First-principles data

Calculations on *NH<sub>3</sub> → *NH<sub>2</sub> + *H on CH<sub>2</sub>CHCH<sub>2</sub>*-precovered Mo(110), 2.7 CH<sub>2</sub>CHCH<sub>2</sub>* nm⁻² (surface cell area 1.12 nm²) with harmonic transition-state theory on r2SCAN+rVV10//rev-vdW-DF2 (remark: the same calculation in rev-vdW-DF2 missed its lab check on clean surfaces' barriers; the barrier may be too high, as the path starts above the reactants' lowest state) yield a lg(k<sub>fwd</sub>/s⁻¹) at 200 °C of 5.0, a lg(k<sub>fwd</sub>/s⁻¹) at 300 °C of 6.3, a lg(k<sub>fwd</sub>/s⁻¹) at 400 °C of 7.2 and a log10 of the site-normalized backward rate constant in s⁻¹ at unit coverages, 300 °C of -3.2.

Calculations on NH<sub>2</sub>N(ads) → NH<sub>2</sub>(ads) + N(ads) on the Ru(0001) surface with harmonic transition-state theory on RPBE//rev-vdW-DF2 yield a lg(k<sub>fwd</sub>/s⁻¹) at 200 °C of 8.9, a lg(k<sub>fwd</sub>/s⁻¹) at 300 °C of 9.7, a lg(k<sub>fwd</sub>/s⁻¹) at 400 °C of 10.3 and a log10 of the site-normalized backward rate constant in s⁻¹ at unit coverages, 300 °C of -4.4.

With harmonic transition-state theory on optB88-vdW//rev-vdW-DF2, we obtain for O<sub>2</sub>* → 2 O* on EtCp-precovered Ir(111) (1.9 EtCp/nm²) (surface cell area 1.61 nm²) (remark: the same calculation in rev-vdW-DF2 missed its lab check on clean surfaces' barriers) a lg(k<sub>fwd</sub>/s⁻¹) at 200 °C of 12.3, a lg(k<sub>fwd</sub>/s⁻¹) at 300 °C of 12.4, a lg(k<sub>fwd</sub>/s⁻¹) at 400 °C of 12.5 and a log10 of the site-normalized backward rate constant in s⁻¹ at unit coverages, 300 °C of -7.6.

Calculations on the reaction Rh(hfac)* → Rh* + hfac* on Rh(111) (hfac: hexafluoroacetylacetonate) with harmonic transition-state theory on rev-vdW-DF2 (remark: this method missed its lab check on barriers) yield a lg(k<sub>fwd</sub>/s⁻¹) at 200 °C of 8.2, a lg(k<sub>fwd</sub>/s⁻¹) at 300 °C of 8.9, a lg(k<sub>fwd</sub>/s⁻¹) at 400 °C of 9.4 and a log10 of the site-normalized backward rate constant in s⁻¹ at unit coverages, 300 °C of 10.1.